Simulation summary

PBEsol gives Mg2Sc2N2SO (I4/mmm, tetragonal) (remark: doubtful: the cell and its end members may not have kept one structure) an E_mix (ref. MgScNO and MgScNS, both P4/mmm) of 49.14 meV atom⁻¹.